Relaxed structures from a DFT study of Ni(PF3)4 adsorbed on Al/Ni-terminated NiAl(110) precovered with 1.8 CH3CH(CH2)CH3 per nm²

They can include metastable forms and reference structures, such as a clean host or a free molecule. Learned potentials proposed many of the starting structures, and made any amorphous part.

A slab (Al56C12F12H27Ni57P4), relaxed in rev-vdW-DF2 with the first 56 atoms held:
168
Lattice="14.112 0 0 -4.704 11.6418 0 0 0 27.5" pbc="T T F"
Ni 0 0 6
Ni 7.056 0 6
Al 4.704 0.832 6
Al 11.76 0.832 6
Ni 2.352 1.663 6
Ni 9.408 1.663 6
Al 0 2.495 6
Al 7.056 2.495 6
Ni 4.704 3.326 6
Ni 11.76 3.326 6
Al 2.352 4.158 6
Al 9.408 4.158 6
Ni 0 4.989 6
Ni 7.056 4.989 6
Al -2.352 5.821 6
Al 4.704 5.821 6
Ni 2.352 6.652 6
Ni 9.408 6.652 6
Al 0 7.484 6
Al 7.056 7.484 6
Ni -2.352 8.316 6
Ni 4.704 8.316 6
Al 2.352 9.147 6
Al 9.408 9.147 6
Ni 0 9.979 6
Ni 7.056 9.979 6
Al -2.352 10.81 6
Al 4.704 10.81 6
Ni 3.528 0 8.037
Ni 10.584 0 8.037
Al 1.176 0.832 8.037
Al 8.232 0.832 8.037
Ni 5.88 1.663 8.037
Ni 12.936 1.663 8.037
Al 3.528 2.495 8.037
Al 10.584 2.495 8.037
Ni 1.176 3.326 8.037
Ni 8.232 3.326 8.037
Al -1.176 4.158 8.037
Al 5.88 4.158 8.037
Ni 3.528 4.989 8.037
Ni 10.584 4.989 8.037
Al 1.176 5.821 8.037
Al 8.232 5.821 8.037
Ni -1.176 6.652 8.037
Ni 5.88 6.652 8.037
Al 3.528 7.484 8.037
Al 10.584 7.484 8.037
Ni 1.176 8.316 8.037
Ni 8.232 8.316 8.037
Al -1.176 9.147 8.037
Al 5.88 9.147 8.037
Ni -3.528 9.979 8.037
Ni 3.528 9.979 8.037
Al 1.176 10.81 8.037
Al 8.232 10.81 8.037
Ni 2.355 1.634 10.044
Ni 9.422 1.665 10.028
Al 7.08 2.511 10.034
Ni 4.713 3.323 10.025
Ni 11.758 3.319 10.032
Al 2.343 4.132 10.044
Ni -0.03 4.983 10.044
Ni 7.069 5 10.038
Ni 9.391 6.633 10.005
Al 9.396 9.139 10.038
Ni 7.061 9.984 10.031
Al 4.723 10.827 10.04
Ni 9.41 11.633 10.03
Ni 7.04 0.004 10.088
Al 4.703 0.806 10.106
Al 11.769 0.832 10.068
Al -0.003 2.482 10.064
Al 9.413 4.153 10.059
Al -2.35 5.817 10.088
Al 4.719 5.815 10.064
Ni 2.38 6.65 10.066
Al 0.002 7.473 10.113
Al 7.056 7.49 10.05
Ni -2.347 8.309 10.072
Ni 4.697 8.316 10.085
Al 2.368 9.146 10.068
Al -2.327 10.803 10.096
Ni 0.017 9.941 10.216
Ni 5.958 1.791 11.943
Ni -3.587 9.953 11.945
Ni 10.603 0.004 11.993
Ni 12.934 1.64 12.004
Ni 1.164 3.268 11.99
Ni 8.244 3.343 11.989
Ni 3.541 4.956 11.951
Ni 10.56 4.959 11.988
Ni 5.916 6.671 11.981
Ni 1.304 8.272 12.004
Ni 8.218 8.312 11.976
Ni 3.607 10.065 11.951
Al 3.523 2.509 12.125
Al 1.197 5.72 12.079
Ni -1.188 6.566 12.088
Al 10.506 7.444 12.082
Ni -1.192 11.608 12.098
Al 1.162 0.799 12.185
Al 8.276 0.868 12.169
Al 10.588 2.486 12.189
Al -1.191 4.101 12.188
Al 5.891 4.207 12.189
Al 8.235 5.819 12.212
Al -1.259 9.062 12.235
Al 5.918 9.164 12.179
Al 8.227 10.803 12.205
Al 3.598 7.433 12.257
Al 1.207 10.843 12.256
H -0.934 6.809 13.926
H 1.51 8.394 13.904
H -0.868 11.502 13.949
C -1.266 7.895 13.994
C 2.617 8.167 13.961
C 0.245 11.276 14.044
H 5.843 1.605 14.225
H 10.694 7.703 14.324
H 3.057 9.14 14.255
H -0.405 8.329 14.531
H 0.227 10.337 14.629
H 4.913 6.706 14.702
H -2.86 10.074 14.714
H 2.472 6.163 14.8
C 5.546 0.77 14.902
C -2.5 7.936 14.917
H 2.862 11.564 14.924
C 2.81 7.166 15.132
H 3.633 1.726 15.353
F 10.654 3.55 15.417
F 0.045 4.657 15.543
C 4.283 7.065 15.532
C -2.714 9.322 15.508
C 6.805 0.303 15.628
H -2.329 5.866 15.562
F 0.943 0.719 15.716
H 4.667 8.053 15.84
C 4.514 1.331 15.884
F 10.274 1.254 15.943
F 8.29 11.155 15.856
C -2.424 6.867 16.008
H 0.895 7.599 16.109
H -1.845 9.628 16.115
H 7.261 1.124 16.201
H -3.602 9.331 16.157
C 1.97 7.588 16.343
H 1.861 11.129 16.331
H 4.411 6.371 16.377
H 4.94 2.149 16.487
H 4.164 0.543 16.573
P 10.962 2.525 16.576
H 10.782 6.88 16.634
P 13.806 0.588 16.675
H -1.555 7.043 16.663
H 2.258 8.6 16.674
P 0.072 3.921 16.94
F 1.628 3.648 17
H 2.124 6.902 17.189
Ni 12.891 2.333 17.376
F 9.788 2.943 17.55
F -4.364 11.252 17.739
F 0.045 5.198 17.871
P 12.7 2.222 19.459
F 11.793 1.096 20.091
F 12.106 3.454 20.245
F -0.125 1.992 20.343

A slab (Al56C12F12H27Ni57P4), relaxed in rev-vdW-DF2 with the first 56 atoms held:
168
Lattice="14.112 0 0 -4.704 11.6418 0 0 0 27.5" pbc="T T F"
Ni 0 0 6
Ni 7.056 0 6
Al 4.704 0.832 6
Al 11.76 0.832 6
Ni 2.352 1.663 6
Ni 9.408 1.663 6
Al 0 2.495 6
Al 7.056 2.495 6
Ni 4.704 3.326 6
Ni 11.76 3.326 6
Al 2.352 4.158 6
Al 9.408 4.158 6
Ni 0 4.989 6
Ni 7.056 4.989 6
Al -2.352 5.821 6
Al 4.704 5.821 6
Ni 2.352 6.652 6
Ni 9.408 6.652 6
Al 0 7.484 6
Al 7.056 7.484 6
Ni -2.352 8.316 6
Ni 4.704 8.316 6
Al 2.352 9.147 6
Al 9.408 9.147 6
Ni 0 9.979 6
Ni 7.056 9.979 6
Al -2.352 10.81 6
Al 4.704 10.81 6
Ni 3.528 0 8.037
Ni 10.584 0 8.037
Al 1.176 0.832 8.037
Al 8.232 0.832 8.037
Ni 5.88 1.663 8.037
Ni 12.936 1.663 8.037
Al 3.528 2.495 8.037
Al 10.584 2.495 8.037
Ni 1.176 3.326 8.037
Ni 8.232 3.326 8.037
Al -1.176 4.158 8.037
Al 5.88 4.158 8.037
Ni 3.528 4.989 8.037
Ni 10.584 4.989 8.037
Al 1.176 5.821 8.037
Al 8.232 5.821 8.037
Ni -1.176 6.652 8.037
Ni 5.88 6.652 8.037
Al 3.528 7.484 8.037
Al 10.584 7.484 8.037
Ni 1.176 8.316 8.037
Ni 8.232 8.316 8.037
Al -1.176 9.147 8.037
Al 5.88 9.147 8.037
Ni -3.528 9.979 8.037
Ni 3.528 9.979 8.037
Al 1.176 10.81 8.037
Al 8.232 10.81 8.037
Ni 2.352 1.639 10.044
Ni 9.421 1.658 10.026
Al 7.083 2.508 10.03
Ni 4.714 3.33 10.031
Ni 11.758 3.319 10.034
Al 2.345 4.138 10.048
Ni 7.068 5.002 10.041
Ni 9.395 6.632 10.006
Ni 2.375 6.653 10.042
Al 7.064 7.491 10.047
Al 9.397 9.14 10.041
Al 2.372 9.153 10.045
Ni 7.059 9.988 10.031
Ni 9.405 11.636 10.03
Al 4.702 0.815 10.105
Al 11.763 0.831 10.069
Al -0.003 2.486 10.066
Al 9.412 4.15 10.06
Ni -0.023 4.99 10.054
Al -2.349 5.817 10.088
Al 4.722 5.812 10.056
Al 0.003 7.477 10.119
Ni -2.344 8.308 10.075
Ni 4.707 8.314 10.061
Al -2.335 10.803 10.089
Al 4.702 10.81 10.087
Ni 2.34 11.63 10.118
Ni 0.016 9.945 10.213
Ni 5.964 1.808 11.942
Ni 10.611 0.003 12.003
Ni 12.93 1.646 12.003
Ni 1.165 3.288 11.991
Ni 8.242 3.34 11.99
Ni 3.543 4.974 11.962
Ni 10.558 4.959 11.99
Ni 5.918 6.677 11.973
Ni 1.334 8.306 11.991
Ni 8.223 8.314 11.979
Ni -3.583 9.954 11.951
Ni 3.541 9.988 12.049
Al 3.52 2.517 12.12
Al 1.211 5.752 12.094
Ni -1.189 6.565 12.088
Al 10.508 7.445 12.089
Ni -1.23 11.613 12.085
Al 1.149 0.811 12.186
Al 8.281 0.857 12.162
Al 10.583 2.485 12.193
Al -1.192 4.106 12.187
Al 5.891 4.217 12.198
Al 8.236 5.819 12.212
Al 3.599 7.432 12.169
Al -1.253 9.065 12.241
Al 5.923 9.164 12.161
Al 8.23 10.804 12.205
Al 1.164 10.89 12.241
C 2.743 8.602 13.779
H -0.905 6.813 13.904
H 3.051 9.667 13.95
H -0.889 11.48 13.943
C -1.194 7.912 14.003
H 1.649 8.622 13.998
C 0.231 11.297 14.046
H 5.749 1.661 14.216
H 4.135 6.989 14.447
H 10.787 7.692 14.391
H -0.302 8.296 14.53
H 0.238 10.363 14.64
H -2.813 10.085 14.722
H 7.547 0.103 14.947
C 5.479 0.821 14.899
C 3.442 7.737 14.892
H 1.8 6.307 15.011
C -2.401 7.96 14.958
H 5.043 9.19 15.208
H 3.518 1.692 15.321
F 10.608 3.67 15.479
F -0.012 4.456 15.467
C -2.629 9.353 15.525
C 6.749 0.419 15.641
H -2.188 5.908 15.644
F 0.7 0.549 15.74
C 2.399 6.948 15.679
C 4.295 8.63 15.793
F 7.969 11.127 15.849
C 4.415 1.349 15.864
F 10.087 1.394 15.973
C -2.266 6.918 16.071
H -1.751 9.691 16.102
H 7.142 1.257 16.236
H 1.711 7.629 16.208
H -3.498 9.357 16.199
H 3.664 9.363 16.322
H 1.843 11.22 16.327
H 2.88 6.296 16.424
H 4.796 2.196 16.456
H 4.832 8.029 16.541
H 4.098 0.557 16.565
P 10.852 2.611 16.622
P 13.554 0.486 16.691
H 10.972 6.942 16.742
H -1.366 7.113 16.675
F 1.575 3.398 16.893
P 0.041 3.776 16.891
Ni 12.771 2.289 17.406
F 9.707 3.087 17.605
F 9.418 11.086 17.739
F 0.147 5.089 17.764
P 12.618 2.212 19.492
F 11.638 1.169 20.159
F -0.209 1.886 20.349
F 12.145 3.495 20.28

A slab (Al56C12F12H27Ni57P4), relaxed in rev-vdW-DF2 with the first 56 atoms held:
168
Lattice="14.112 0 0 -4.704 11.6418 0 0 0 27.5" pbc="T T F"
Ni 0 0 6
Ni 7.056 0 6
Al 4.704 0.832 6
Al 11.76 0.832 6
Ni 2.352 1.663 6
Ni 9.408 1.663 6
Al 0 2.495 6
Al 7.056 2.495 6
Ni 4.704 3.326 6
Ni 11.76 3.326 6
Al 2.352 4.158 6
Al 9.408 4.158 6
Ni 0 4.989 6
Ni 7.056 4.989 6
Al -2.352 5.821 6
Al 4.704 5.821 6
Ni 2.352 6.652 6
Ni 9.408 6.652 6
Al 0 7.484 6
Al 7.056 7.484 6
Ni -2.352 8.316 6
Ni 4.704 8.316 6
Al 2.352 9.147 6
Al 9.408 9.147 6
Ni 0 9.979 6
Ni 7.056 9.979 6
Al -2.352 10.81 6
Al 4.704 10.81 6
Ni 3.528 0 8.037
Ni 10.584 0 8.037
Al 1.176 0.832 8.037
Al 8.232 0.832 8.037
Ni 5.88 1.663 8.037
Ni 12.936 1.663 8.037
Al 3.528 2.495 8.037
Al 10.584 2.495 8.037
Ni 1.176 3.326 8.037
Ni 8.232 3.326 8.037
Al -1.176 4.158 8.037
Al 5.88 4.158 8.037
Ni 3.528 4.989 8.037
Ni 10.584 4.989 8.037
Al 1.176 5.821 8.037
Al 8.232 5.821 8.037
Ni -1.176 6.652 8.037
Ni 5.88 6.652 8.037
Al 3.528 7.484 8.037
Al 10.584 7.484 8.037
Ni 1.176 8.316 8.037
Ni 8.232 8.316 8.037
Al -1.176 9.147 8.037
Al 5.88 9.147 8.037
Ni -3.528 9.979 8.037
Ni 3.528 9.979 8.037
Al 1.176 10.81 8.037
Al 8.232 10.81 8.037
Al 11.758 0.836 10.042
Ni 9.42 1.685 10.028
Ni 4.708 3.324 10.009
Ni 11.744 3.341 10.021
Al 2.331 4.148 10.018
Ni -0.017 5.009 10.01
Ni 9.399 6.668 10.04
Ni -2.366 8.307 10.024
Ni 7.064 9.996 10.001
Ni 0.019 0.028 10.109
Ni 7.048 0.003 10.066
Al 4.694 0.841 10.052
Ni 2.309 1.633 10.112
Al -0.01 2.502 10.085
Al 7.067 2.515 10.05
Al 9.404 4.177 10.066
Ni 7.058 5.018 10.053
Al 4.706 5.83 10.103
Al 11.749 5.824 10.064
Ni 2.36 6.67 10.123
Al 0.001 7.492 10.092
Al 7.038 7.497 10.083
Ni 4.67 8.319 10.137
Al 2.346 9.157 10.079
Al 9.402 9.158 10.056
Ni 0.009 9.979 10.051
Al -2.362 10.798 10.063
Al 4.7 10.824 10.074
Ni 3.445 4.857 11.938
Ni 10.602 0.064 11.987
Ni 5.905 1.662 11.96
Ni 12.87 1.658 11.958
Ni 1.199 3.353 11.965
Ni 8.239 3.365 11.992
Ni 10.579 5.005 12.004
Ni -1.219 6.649 11.994
Ni 8.25 8.338 11.986
Ni -3.551 9.981 11.983
Ni 3.542 10.027 12.025
Ni -1.19 11.62 11.963
Al 8.258 0.895 12.144
Al 3.571 2.451 12.143
Al 5.881 4.129 12.126
Ni 5.934 6.676 12.071
Ni 1.168 8.315 12.055
Al -1.224 9.139 12.149
Al 5.925 9.235 12.113
Al 10.58 2.534 12.202
Al -1.185 4.165 12.156
Al 1.119 5.809 12.158
Al 8.252 5.839 12.194
Al 3.55 7.414 12.24
Al 10.575 7.495 12.197
Al 1.142 10.846 12.177
Al 8.211 10.804 12.176
Al 1.186 0.809 12.491
C 2.01 9.73 13.768
H 3.131 9.691 13.879
H 5.575 6.813 13.951
H 1.709 8.672 13.974
C 4.465 7.029 14.059
H 3.623 5.04 14.238
C 0.788 1.468 14.414
H 0.927 2.567 14.402
H -0.302 1.315 14.536
H 4.483 7.978 14.632
H 0.972 11.524 14.576
H 3.529 0.735 14.741
C 3.883 5.885 14.919
H 1.817 6.615 14.905
H -2.952 10.481 14.873
C 1.468 10.607 14.956
H -0.412 9.502 15.108
H 3.372 11.639 15.248
H 5.808 4.973 15.403
H 3.176 2.32 15.474
F 10.141 7.87 15.514
C 1.541 0.875 15.614
C 3.026 1.233 15.589
F 10.441 2.354 15.567
F -0.965 4.194 15.565
C 2.597 6.308 15.624
F 8.114 6.607 15.598
F 8.281 3.376 15.685
F -1.099 6.576 15.728
C 0.428 9.819 15.749
C -3.375 11.01 15.744
H 9.665 10.76 15.791
C 2.63 11.072 15.835
C 4.913 5.357 15.92
H 2.188 5.483 16.227
H 0.879 8.913 16.185
H 2.785 7.161 16.299
H 3.146 10.209 16.287
P 9.434 6.809 16.442
H 3.533 0.917 16.515
H 1.105 1.351 16.518
P 9.638 3.354 16.489
H 4.495 4.538 16.527
P -1.595 5.296 16.505
H 6.975 0.082 16.646
H 5.238 6.16 16.604
H 0.014 10.428 16.567
H -2.891 10.612 16.651
Ni 10.519 5.15 17.124
F 8.847 7.817 17.511
F 9.207 2.312 17.6
F -0.471 5.281 17.622
P 10.49 5.171 19.221
F 11.246 4.037 20.017
F 9.106 5.087 19.975
F 11.085 6.416 19.987

A slab (Al56C12F12H27Ni57P4), relaxed in rev-vdW-DF2 with the first 56 atoms held:
168
Lattice="14.112 0 0 -4.704 11.6418 0 0 0 27.5" pbc="T T F"
Ni 0 0 6
Ni 7.056 0 6
Al 4.704 0.832 6
Al 11.76 0.832 6
Ni 2.352 1.663 6
Ni 9.408 1.663 6
Al 0 2.495 6
Al 7.056 2.495 6
Ni 4.704 3.326 6
Ni 11.76 3.326 6
Al 2.352 4.158 6
Al 9.408 4.158 6
Ni 0 4.989 6
Ni 7.056 4.989 6
Al -2.352 5.821 6
Al 4.704 5.821 6
Ni 2.352 6.652 6
Ni 9.408 6.652 6
Al 0 7.484 6
Al 7.056 7.484 6
Ni -2.352 8.316 6
Ni 4.704 8.316 6
Al 2.352 9.147 6
Al 9.408 9.147 6
Ni 0 9.979 6
Ni 7.056 9.979 6
Al -2.352 10.81 6
Al 4.704 10.81 6
Ni 3.528 0 8.037
Ni 10.584 0 8.037
Al 1.176 0.832 8.037
Al 8.232 0.832 8.037
Ni 5.88 1.663 8.037
Ni 12.936 1.663 8.037
Al 3.528 2.495 8.037
Al 10.584 2.495 8.037
Ni 1.176 3.326 8.037
Ni 8.232 3.326 8.037
Al -1.176 4.158 8.037
Al 5.88 4.158 8.037
Ni 3.528 4.989 8.037
Ni 10.584 4.989 8.037
Al 1.176 5.821 8.037
Al 8.232 5.821 8.037
Ni -1.176 6.652 8.037
Ni 5.88 6.652 8.037
Al 3.528 7.484 8.037
Al 10.584 7.484 8.037
Ni 1.176 8.316 8.037
Ni 8.232 8.316 8.037
Al -1.176 9.147 8.037
Al 5.88 9.147 8.037
Ni -3.528 9.979 8.037
Ni 3.528 9.979 8.037
Al 1.176 10.81 8.037
Al 8.232 10.81 8.037
Ni 2.376 1.64 10.031
Ni 9.417 1.663 10.03
Al 0.012 2.487 10.044
Al 7.08 2.512 10.036
Ni 4.714 3.327 10.02
Ni 11.762 3.318 10.03
Al 2.35 4.144 10.041
Ni -0.016 4.976 10.012
Ni 7.067 4.999 10.04
Ni 9.399 6.646 10.025
Al 7.04 7.482 10.037
Ni -2.377 8.309 10.029
Al 4.725 10.821 10.029
Ni 7.043 0.004 10.082
Al 4.708 0.816 10.103
Al 11.765 0.833 10.061
Al 9.416 4.159 10.066
Al 4.71 5.819 10.066
Al 11.748 5.809 10.056
Ni 2.369 6.658 10.088
Al -0.001 7.476 10.073
Ni 4.678 8.318 10.086
Al 2.347 9.135 10.104
Al 9.414 9.153 10.095
Ni 0.023 9.976 10.136
Ni 7.088 9.98 10.084
Al -2.348 10.795 10.127
Ni 9.399 11.622 10.089
Ni 5.956 1.79 11.946
Ni 8.185 8.22 11.948
Ni 3.599 10.084 11.939
Ni 10.599 0.004 11.981
Ni 12.947 1.673 11.958
Ni 1.177 3.311 11.976
Ni 8.248 3.341 11.993
Ni 3.522 4.974 11.952
Ni 10.583 4.95 12.005
Ni -1.199 6.59 11.983
Ni 5.889 6.663 11.988
Ni 1.155 8.252 12.047
Ni 3.533 -0.001 12.099
Al 1.202 0.871 12.115
Al 3.535 2.532 12.133
Al 1.145 5.747 12.111
Al 10.582 7.412 12.132
Al -1.216 9.06 12.108
Ni -3.553 9.952 12.117
Al 8.27 0.871 12.174
Al 10.597 2.482 12.194
Al -1.179 4.13 12.179
Al 5.882 4.204 12.194
Al 8.238 5.797 12.214
Al 5.884 9.15 12.168
Al 3.548 7.452 12.294
Al 1.198 10.835 12.25
Al 8.209 10.83 12.286
H 1.454 8.469 13.876
H -0.908 11.538 13.932
C 2.515 8.074 13.996
H -3.813 9.847 13.974
C 9.218 10.194 14.012
C 0.19 11.237 14.028
H 5.883 1.505 14.304
H 3.052 8.969 14.363
H 8.695 9.29 14.371
H -0.132 0.657 14.583
H 0.106 10.271 14.564
H 2 6.088 14.7
H 4.481 6.26 14.849
C 5.545 0.657 14.942
H 2.829 11.378 14.923
H 6.957 11.501 14.988
C 2.444 7.015 15.118
C 9.137 11.316 15.079
H 3.678 1.676 15.447
F -0.533 5.225 15.443
C 6.773 0.083 15.645
F 9.916 2.162 15.597
C 3.837 6.669 15.644
F -1.035 2.908 15.701
F 9.091 6.925 15.677
F -2.724 7.578 15.695
H -2.873 11.16 15.655
C 7.752 11.318 15.729
F 8.207 3.827 15.753
H 0.525 7.733 15.886
C 4.545 1.22 15.954
H 4.331 7.57 16.048
C -3.869 11.169 16.128
H 7.553 10.344 16.208
H 7.242 0.833 16.298
C 1.538 7.503 16.254
H 1.786 10.862 16.27
H 12.385 0.456 16.502
P 9.498 3.364 16.53
P -1.273 4.272 16.458
H 3.778 5.923 16.452
P 10.39 6.698 16.547
H 4.168 0.422 16.615
H 5.013 1.993 16.585
H 1.954 8.418 16.709
H -3.986 10.23 16.692
H 0.81 0.362 16.847
H 1.45 6.743 17.047
Ni 10.927 4.768 17.154
F -0.101 4.134 17.514
F 8.774 2.515 17.655
F 10.076 7.766 17.673
P 10.981 4.735 19.251
F 11.354 3.392 19.99
F -2.132 5.692 20.01
F 9.675 5.083 20.066

A slab (Al56C12F12H27Ni57P4), relaxed in rev-vdW-DF2 with the first 56 atoms held:
168
Lattice="14.112 0 0 -4.704 11.6418 0 0 0 27.5" pbc="T T F"
Ni 0 0 6
Ni 7.056 0 6
Al 4.704 0.832 6
Al 11.76 0.832 6
Ni 2.352 1.663 6
Ni 9.408 1.663 6
Al 0 2.495 6
Al 7.056 2.495 6
Ni 4.704 3.326 6
Ni 11.76 3.326 6
Al 2.352 4.158 6
Al 9.408 4.158 6
Ni 0 4.989 6
Ni 7.056 4.989 6
Al -2.352 5.821 6
Al 4.704 5.821 6
Ni 2.352 6.652 6
Ni 9.408 6.652 6
Al 0 7.484 6
Al 7.056 7.484 6
Ni -2.352 8.316 6
Ni 4.704 8.316 6
Al 2.352 9.147 6
Al 9.408 9.147 6
Ni 0 9.979 6
Ni 7.056 9.979 6
Al -2.352 10.81 6
Al 4.704 10.81 6
Ni 3.528 0 8.037
Ni 10.584 0 8.037
Al 1.176 0.832 8.037
Al 8.232 0.832 8.037
Ni 5.88 1.663 8.037
Ni 12.936 1.663 8.037
Al 3.528 2.495 8.037
Al 10.584 2.495 8.037
Ni 1.176 3.326 8.037
Ni 8.232 3.326 8.037
Al -1.176 4.158 8.037
Al 5.88 4.158 8.037
Ni 3.528 4.989 8.037
Ni 10.584 4.989 8.037
Al 1.176 5.821 8.037
Al 8.232 5.821 8.037
Ni -1.176 6.652 8.037
Ni 5.88 6.652 8.037
Al 3.528 7.484 8.037
Al 10.584 7.484 8.037
Ni 1.176 8.316 8.037
Ni 8.232 8.316 8.037
Al -1.176 9.147 8.037
Al 5.88 9.147 8.037
Ni -3.528 9.979 8.037
Ni 3.528 9.979 8.037
Al 1.176 10.81 8.037
Al 8.232 10.81 8.037
Ni 14.104 0.002 10.026
Ni 2.335 1.66 10.014
Ni 9.419 1.674 10.026
Al 7.07 2.507 10.041
Ni 4.707 3.328 10.02
Ni 11.755 3.329 10.037
Al 2.34 4.138 10.044
Ni -0.036 4.994 10.04
Ni 7.068 4.998 10.042
Ni 9.392 6.637 10.01
Al 7.058 7.49 10.049
Al 9.397 9.141 10.04
Ni 7.059 9.986 10.028
Al -2.347 10.802 10.045
Al 4.72 10.831 10.036
Al 4.7 0.82 10.099
Al 11.763 0.84 10.065
Al -0.014 2.494 10.066
Al 9.412 4.158 10.065
Al -2.351 5.828 10.096
Al 4.718 5.814 10.068
Ni 2.378 6.65 10.065
Al 0.001 7.49 10.12
Ni -2.339 8.318 10.084
Ni 4.701 8.315 10.07
Al 2.364 9.149 10.075
Ni 2.324 11.636 10.108
Ni 0.027 9.962 10.249
Ni 3.53 4.939 11.948
Ni -3.57 9.989 11.933
Ni 3.614 10.063 11.939
Ni 10.601 0.011 11.988
Ni 12.923 1.652 12.002
Ni 5.93 1.757 11.954
Ni 1.165 3.284 11.984
Ni 8.233 3.344 11.989
Ni 10.558 4.972 11.999
Ni 5.923 6.665 11.979
Ni 1.316 8.259 12.013
Ni 8.218 8.319 11.973
Ni -1.264 11.617 11.973
Al 1.183 5.727 12.071
Ni -1.195 6.605 12.1
Al 10.508 7.466 12.095
Al 1.15 0.82 12.19
Al 8.271 0.874 12.152
Al 3.524 2.475 12.159
Al 10.582 2.496 12.208
Al -1.195 4.122 12.192
Al 5.881 4.191 12.195
Al 8.237 5.823 12.216
Al 3.617 7.439 12.235
Al 5.917 9.166 12.173
Al 8.228 10.811 12.185
Al -1.251 9.121 12.28
Al 1.188 10.863 12.396
H -0.94 6.867 13.947
H 1.524 8.199 13.943
C -1.239 7.961 14.025
C 2.638 8.034 13.977
H 3.031 9.001 14.339
H 6.106 1.482 14.442
H 10.713 7.937 14.372
H -0.34 11.133 14.417
C 0.765 11.052 14.399
H 2.886 5.935 14.541
H -0.359 8.38 14.545
H 8.144 0.012 14.765
H 5.1 7.059 14.826
H 1.01 10.12 14.939
H -2.634 10.214 14.933
C 2.923 6.929 15.034
C -2.459 8.037 14.966
C 6.068 0.616 15.14
H 11.666 5.911 15.444
F 8.317 10.464 15.429
F 1.164 1.303 15.543
C 7.496 0.33 15.601
F 0.156 3.477 15.607
C 4.328 7.108 15.612
F 10.548 3.173 15.737
H 0.866 6.709 15.743
C -2.535 9.394 15.663
F 6.013 11.027 15.715
H 4.173 1.302 15.978
C -2.453 6.881 15.968
H 7.955 1.216 16.065
C 1.868 6.929 16.144
H 4.417 8.088 16.113
C 5.185 1.033 16.32
H -3.401 9.435 16.342
H -1.624 9.574 16.258
H 2.8 11.153 16.342
H 4.551 6.324 16.351
P 0.254 2.174 16.495
P 7.38 11.164 16.491
H -1.56 6.929 16.614
H 10.769 6.911 16.616
H 1.828 7.91 16.648
H 5.609 1.9 16.852
H 2.1 6.165 16.904
H 5.087 0.205 17.043
P 11.053 2.724 17.163
Ni 12.631 1.357 17.343
F 1.393 2.674 17.473
F 7.198 9.923 17.456
F 9.651 2.361 17.792
F 11.215 4.157 17.805
P 12.996 1.032 19.381
F 0.011 0.012 19.806
F 11.836 0.473 20.294
F -0.676 2.242 20.292
